TaIrSi2 (Pmn21, #31), (110) slab, 10.0 Å thin film by revPBE -> density of states within about 0.2 eV of the Fermi level 0.460 states/eV per atom
Ba2TiSnO6 (Amm2), neutral Ba vacancy, 30-atom cell by rSCAN -> largest spin moment on one atom 0.160 μB